With r²SCAN+rVV10 shifted to the HSE06 gap, we obtain for Ba4Sb2O [I4mm] a real part of the refractive index at 589 nm with the electric field perpendicular to c of 3.21 and a refractive index along the c axis at 589 nm of 3.79.
Calculations on HfZrSeS5 [Pm] with r²SCAN+rVV10 shifted to the HSE06 gap yield a calculated absorption threshold measured from the band-gap energy of 0.41 eV, an energy at which direct absorption first reaches 10 per micrometre of 2.76 eV, a coefficient of direct absorption for 589 nm light of 0.70 per μm and an ideal PCE at 0.5 μm absorber thickness (direct transitions only) of 18.7 %.
With r²SCAN, we obtain for RbRa2AtO6 [R-3] an energy above hull (E_hull) of 0.0 meV/atom, a density of 7.40 g/cm^3 and a formation energy with SOC of -1.621 eV atom⁻¹.
Calculations on CaLa3Zn4 [P4/mmm] with r²SCAN yield a calculated band gap E_g of 0.00 eV.